Compound; Symmetry; Functional; Calculated smallest direct gap [eV]; Calculated band-gap energy (incl. SOC) [eV]
ordered Ga0.25Al0.75P; P-43m, cubic; HSE06; 2.31; 2.29